First-principles data

- orthorhombic Pt₂Nb (space group Immm): r²SCAN+SOC mean density of states in a window of roughly ±0.4 eV centred on EF 0.544 states/eV per atom
- tetragonal CoIrSrB₂ (space group I-4m2): BEEF-vdW (remark: doubtful: it includes the strain energy of another functional's geometry) enthalpy of formation -0.4 eV/atom